RbBS2 (No. 167) | r2SCAN+rVV10 | m_e*: 3.10 m_e
CsN3S2O4 (No. 14) | r²SCAN | m_e*: 30.00 m_e
RbCuI2Br6 (No. 2) | r2SCAN+rVV10 | m_e*: 1.30 m_e
C7H13BF3N (No. 11) | r2SCAN+rVV10 | m_e*: 0.89 m_e
Ca2MnTa2O8 (No. 15) | r2SCAN+U | m_e*: 5.70 m_e
Ca3BiP (No. 127) | r2SCAN+rVV10 | m_e*: 0.25 m_e
LiY2OsO6 (No. 14) | r²SCAN | m_e*: 4.50 m_e
cotunnite-type manganese(II) fluoride (No. 62) | r2SCAN+U | m_e*: 0.48 m_e
CeAgNSe (No. 129) | r²SCAN | m_e*: 7.40 m_e
ordered Hg0.75Cd0.25F2 (No. 221) | r²SCAN | m_e*: 0.35 m_e
BiNiIn2S6 (No. 11) | r2SCAN+rVV10 | m_e*: 1.10 m_e
Na3In3SnO8 (No. 166) | r²SCAN | m_e*: 0.33 m_e
C14H8N6S2 (No. 2) | r2SCAN+rVV10 | m_e*: 5.60 m_e
KBaY(BO3)2 (R3m) | r²SCAN | m_e*: 0.58 m_e
CuCoF5 (No. 15) | r2SCAN+U | m_e*: 36.00 m_e
Ba4Au2AsP (P2/m) | r2SCAN+rVV10 | m_e*: 0.36 m_e
Ba2Mg2As2O (P63/mmc) | r2SCAN+rVV10 | m_e*: 0.37 m_e
TiV15O24 (No. 1) | r2SCAN+U | m_e*: 9.60 m_e
K6OTe2 (No. 164) | r2SCAN+rVV10 | m_e*: 0.35 m_e
CaDyCuSe3 (No. 63) | r²SCAN | m_e*: 0.67 m_e
C18H13NO4 (No. 2) | r2SCAN+rVV10 | m_e*: 8.10 m_e
Ba2FeWO6 (No. 71) | r2SCAN+U | m_e*: 1.40 m_e
ordered K0.8Na0.2I (No. 166) | r2SCAN+rVV10 | m_e*: 0.33 m_e
BiAsO3 (P21/c) | r2SCAN+rVV10 | m_e*: 0.62 m_e